monoclinic TaRu6Al5 in C2/m, No. 12; optB86b-vdW; average DOS within approximately ±0.4 eV of the Fermi level: 0.655 states/eV per atom
trigonal Zn3Se2Te in P3m1, No. 156; r2SCAN meta-GGA; a-axis lattice constant: 4.110 Å; lattice parameter c: 20.23 Å